{"compound": "Nb3ReSe8", "system": "W dopant on a Nb site (site 3 of 3) in a sheet, substituted fraction x = 1/9", "method": "MACE-MPA-0 (machine-learned potential)", "ΔE_sub [eV]": 0.4}
{"compound": "TiPtO4", "space_group": "#109", "system": "P dopant on an O site (next to 2 Pt and 1 Ti), substituted fraction x = 1/24", "method": "MS0", "remark": "doubtful: it includes the strain energy of another functional's geometry", "ΔE_sub [eV]": 3.9}
{"compound": "ordered GaTe0.125Se0.375S0.5", "space_group": "#8", "system": "As dopant on a Se site (site 3 of 3), dopant: As, 16.7%", "method": "r2SCAN+D3(BJ)", "lattice parameter a [angstrom]": 32.06, "unit-cell parameter b [angstrom]": 3.735, "c-axis lattice parameter [angstrom]": 6.451, "average bond length at the dopant site (3 nearest neighbors) [angstrom]": 2.380, "relative change in mean atomic volume [%]": -1.151}
{"compound": "ordered TaWS3.5Te0.5", "space_group": "#1", "system": "neutral vacancy on the Ta sublattice (6-fold site), simulation box of 24 atoms", "method": "r2SCAN+D3(BJ)-ATM", "DOS within ~0.4 eV of EF [states/eV per atom]": 0.385}
{"compound": "(10-10)-oriented ZrNb2CN2 surface", "space_group": "#164", "system": "slab thickness = 8.2 Å", "method": "PBEsol", "DOS within ~0.2 eV of EF [states/eV per atom]": 0.361}
{"compound": "Ca4MgAu", "space_group": "#216", "method": "MACE-MPA-0 (machine-learned potential)", "heat of formation [eV atom⁻¹]": -0.4}
{"compound": "Al2GeO5", "space_group": "Cmcm", "method": "sX-LDA", "calculated minimum direct energy gap [eV]": 5.895}
{"compound": "(0 0 1)-oriented Ca2WO5 surface", "space_group": "#5", "system": "slab thickness = 21.5 Å", "method": "BEEF-vdW", "electron affinity (EA) [eV]": 2.1}